Relaxed structures from a DFT study of these cases:
- interstitial N in Al3Nb (I4/mmm)
- interstitial N next to a vacancy of Al in Al3Nb (I4/mmm)
- interstitial N next to a vacancy of Nb in Al3Nb (I4/mmm)

They can include metastable forms and reference structures, such as a clean host or a free molecule. Learned potentials proposed many of the starting structures, and made any amorphous part.

A periodic cell (Al192NNb63), relaxed in r2SCAN:
256
Lattice="0 0 -17.1583 0 -15.3384 8.5792 -15.3384 0 8.5792" pbc="T T T"
N 0 0 -15.375
Al 0 -1.911 -15.025
Al -1.911 0 -15.025
Al 0 0 -13.03
Nb -1.917 -5.752 -12.866
Al 0 -3.828 -12.865
Nb -5.752 -1.917 -12.866
Nb -1.928 -1.928 -12.856
Al -3.828 0 -12.865
Al 0 -9.591 -10.729
Al -1.917 -7.671 -10.724
Al -3.834 -5.752 -10.724
Al 0 -5.755 -10.722
Al -5.752 -3.834 -10.724
Al -1.915 -3.836 -10.721
Al -7.671 -1.917 -10.724
Al -3.836 -1.915 -10.721
Al 0 -1.91 -10.731
Al -9.591 0 -10.729
Al -5.755 0 -10.722
Al -1.91 0 -10.731
Nb 0 -11.518 -8.583
Al -1.921 -9.591 -8.577
Nb -3.834 -7.67 -8.579
Nb 0 -7.683 -8.578
Al -5.752 -5.752 -8.579
Al -1.917 -5.756 -8.58
Nb -7.67 -3.834 -8.579
Nb -3.834 -3.834 -8.578
Nb 0 -3.838 -8.572
Al -9.591 -1.921 -8.577
Al -5.756 -1.917 -8.58
Al -1.917 -1.917 -8.586
Nb -11.518 0 -8.583
Nb -7.683 0 -8.578
Nb -3.838 0 -8.572
Nb 0 0 -8.572
Al -3.815 -13.419 -6.447
Al 0 -13.427 -6.446
Al -5.749 -11.508 -6.434
Al -1.919 -11.524 -6.447
Al -7.668 -9.587 -6.435
Al -3.831 -9.589 -6.434
Al 0 -9.603 -6.426
Al -9.587 -7.668 -6.435
Al -5.751 -7.67 -6.435
Al -1.916 -7.675 -6.434
Al -7.67 -5.751 -6.435
Al -3.834 -5.753 -6.435
Al 0 -5.755 -6.435
Al -11.508 -5.749 -6.434
Al -13.419 -3.815 -6.447
Al -9.589 -3.831 -6.434
Al -5.753 -3.834 -6.435
Al -1.916 -3.837 -6.436
Al -11.524 -1.919 -6.447
Al -7.675 -1.916 -6.434
Al -3.837 -1.916 -6.436
Al 0 -1.914 -6.435
Al -13.427 0 -6.446
Al -9.603 0 -6.426
Al -5.755 0 -6.435
Al -1.914 0 -6.435
Nb -5.752 -13.422 -4.287
Nb -1.928 -13.41 -4.277
Al -7.668 -11.503 -4.291
Al -3.836 -11.503 -4.291
Al 0 -11.511 -4.286
Nb -9.587 -9.587 -4.291
Nb -5.752 -9.586 -4.29
Nb -1.917 -9.586 -4.287
Al -11.503 -7.668 -4.291
Al -7.669 -7.669 -4.292
Al -3.835 -7.671 -4.291
Al 0 -7.671 -4.29
Nb -13.422 -5.752 -4.287
Nb -9.586 -5.752 -4.29
Nb -5.752 -5.752 -4.291
Nb -1.918 -5.754 -4.293
Al -11.503 -3.836 -4.291
Al -7.671 -3.835 -4.291
Al -3.833 -3.833 -4.291
Al 0 -3.838 -4.284
Nb -13.41 -1.928 -4.277
Nb -9.586 -1.917 -4.287
Nb -5.754 -1.918 -4.293
Nb -1.912 -1.912 -4.281
Al -11.511 0 -4.286
Al -7.671 0 -4.29
Al -3.838 0 -4.284
Al 0 0 -4.234
Al 0 -13.428 -2.152
Al 0 -1.938 -2.16
Al -13.428 0 -2.152
Al -1.938 0 -2.16
Al -11.497 -13.412 -2.142
Al -7.671 -13.421 -2.145
Al -3.836 -13.424 -2.142
Al -13.412 -11.497 -2.142
Al -9.584 -11.502 -2.146
Al -5.752 -11.505 -2.144
Al -1.915 -11.502 -2.142
Al -11.502 -9.584 -2.146
Al -7.669 -9.586 -2.145
Al -3.834 -9.587 -2.144
Al 0 -9.584 -2.142
Al -13.421 -7.671 -2.145
Al -9.586 -7.669 -2.145
Al -5.752 -7.67 -2.145
Al -1.917 -7.668 -2.145
Al -11.505 -5.752 -2.144
Al -7.67 -5.752 -2.145
Al -3.836 -5.755 -2.146
Al 0 -5.747 -2.15
Al -13.424 -3.836 -2.142
Al -9.587 -3.834 -2.144
Al -5.755 -3.836 -2.146
Al -1.927 -3.841 -2.142
Al -11.502 -1.915 -2.142
Al -7.668 -1.917 -2.145
Al -3.841 -1.927 -2.142
Al -9.584 0 -2.142
Al -5.747 0 -2.15
Al -13.478 -13.478 -0.052
Al -1.86 -1.86 -0.052
Al -9.591 -13.417 0.003
Al -5.756 -13.422 -0.001
Al -1.917 -13.421 -0.006
Nb -11.506 -11.506 -0.005
Nb -7.67 -11.504 0
Nb -3.834 -11.504 0.001
Nb 0 -11.501 0.007
Al -13.417 -9.591 0.003
Al -9.589 -9.589 0
Al -5.752 -9.587 0
Al -1.917 -9.583 -0.001
Nb -11.504 -7.67 0
Nb -7.669 -7.669 0
Nb -3.834 -7.668 0
Nb 0 -7.656 0.002
Al -13.422 -5.756 -0.001
Al -9.587 -5.752 0
Al -5.749 -5.749 0
Al -1.921 -5.747 0.003
Nb -11.504 -3.834 0.001
Nb -7.668 -3.834 0
Nb -3.833 -3.833 -0.005
Nb 0 -3.82 -0.004
Al -13.421 -1.917 -0.006
Al -9.583 -1.917 -0.001
Al -5.747 -1.921 0.003
Nb -11.501 0 0.007
Nb -7.656 0 0.002
Nb -3.82 0 -0.004
Al -11.524 -13.419 2.132
Al -7.675 -13.422 2.145
Al -3.837 -13.423 2.143
Al 0 -13.425 2.144
Al -13.419 -11.524 2.132
Al -9.589 -11.508 2.145
Al -5.753 -11.505 2.144
Al -1.916 -11.501 2.143
Al -11.508 -9.589 2.145
Al -7.67 -9.587 2.144
Al -3.834 -9.585 2.144
Al 0 -9.583 2.144
Al -13.422 -7.675 2.145
Al -9.587 -7.67 2.144
Al -5.751 -7.668 2.144
Al -1.916 -7.663 2.145
Al -11.505 -5.753 2.144
Al -7.668 -5.751 2.144
Al -3.831 -5.749 2.145
Al -13.423 -3.837 2.143
Al -9.585 -3.834 2.144
Al -5.749 -3.831 2.145
Al -1.919 -3.815 2.132
Al -11.501 -1.916 2.143
Al -7.663 -1.916 2.145
Al -3.815 -1.919 2.132
Al -13.425 0 2.144
Al -9.583 0 2.144
Al 0 -5.735 2.153
Al -5.735 0 2.153
Nb -13.41 -13.41 4.302
Nb -9.586 -13.422 4.293
Nb -5.754 -13.421 4.287
Nb -1.912 -13.426 4.298
Al -11.503 -11.503 4.288
Al -7.671 -11.503 4.288
Al -3.833 -11.505 4.289
Al 0 -11.5 4.295
Nb -13.422 -9.586 4.293
Nb -9.586 -9.586 4.289
Nb -5.752 -9.587 4.289
Nb -1.918 -9.584 4.287
Al -11.503 -7.671 4.288
Al -7.669 -7.669 4.288
Al -3.835 -7.668 4.288
Al 0 -7.667 4.289
Nb -13.421 -5.754 4.287
Nb -9.587 -5.752 4.289
Nb -5.752 -5.752 4.289
Al -11.505 -3.833 4.289
Al -7.668 -3.835 4.288
Al -3.836 -3.836 4.288
Nb -13.426 -1.912 4.298
Nb -9.584 -1.918 4.287
Al -11.5 0 4.295
Al -7.667 0 4.289
Al -11.502 -13.424 6.437
Al -7.668 -13.421 6.434
Al -3.841 -13.412 6.438
Al 0 -13.401 6.419
Al -13.424 -11.502 6.437
Al -9.587 -11.505 6.435
Al -5.755 -11.502 6.433
Al -1.927 -11.497 6.438
Al -11.505 -9.587 6.435
Al -7.67 -9.586 6.434
Al -3.836 -9.584 6.433
Al -13.421 -7.668 6.434
Al -9.586 -7.67 6.434
Al -5.752 -7.669 6.434
Al -11.502 -5.755 6.433
Al -7.669 -5.752 6.434
Al -13.412 -3.841 6.438
Al -9.584 -3.836 6.433
Al -11.497 -1.927 6.438
Al -13.401 0 6.419
Al -1.86 -13.478 8.528
Al -13.478 -1.86 8.528
Al -13.421 -13.421 8.573
Al -9.583 -13.422 8.578
Al -5.747 -13.417 8.582
Nb -11.504 -11.504 8.581
Nb -7.668 -11.504 8.579
Nb -3.833 -11.506 8.574
Al -13.422 -9.583 8.578
Al -9.587 -9.587 8.579
Al -5.749 -9.589 8.579
Nb -11.504 -7.668 8.579
Nb -7.669 -7.669 8.579
Al -13.417 -5.747 8.582
Al -9.589 -5.749 8.579
Nb -11.506 -3.833 8.574
Al -11.501 -13.423 10.722
Al -7.663 -13.422 10.725
Al -13.423 -11.501 10.722
Al -9.585 -11.505 10.723
Al -11.505 -9.585 10.723
Al -13.422 -7.663 10.725
Nb -13.426 -13.426 12.877
Nb -9.584 -13.421 12.866
Al -11.505 -11.505 12.868
Nb -13.421 -9.584 12.866
